Computed values

crystal & symmetry & method & result \\
\hline
W$_{2}$Te$_{3}$S & Pm & HSE06 hybrid DFT & calculated bandgap 1.23 eV \\
Cs$_{2}$LiRuI$_{6}$ & P-3m1 & r²SCAN+rVV10 & volume per atom 37.7 Å³/atom \\
Li2Zr5N7 & R3m & r2SCAN meta-GGA & formation energy -1.60 eV atom⁻¹ \\
Au$_{3}$Br$_{2}$ & Cmcm & r²SCAN+D4 & calculated bandgap 1.67 eV \\
LiPt$_{2}$Zn & P4/mmm & r2SCAN meta-GGA & net magnetic moment μ 0.00 Bohr magnetons per atom \\
BaGdTh$_{2}$As$_{4}$ & R-3m & r²SCAN+rVV10 & formation energy -1.64 eV atom⁻¹ \\
RaFe$_{2}$S$_{4}$ & I422 & r2SCAN meta-GGA & maximum atomic magnetic moment μ$_{max}$ 3.31 μB; magnetisation μ$_{0M}$ 0.00 T; energy advantage of parallel spin alignment over the best alternative arrangement -608.4 meV per magnetic atom \\
ThTiF$_{8}$ & Pm & r²SCAN+rVV10 & volume per atom 15.2 Å³/atom \\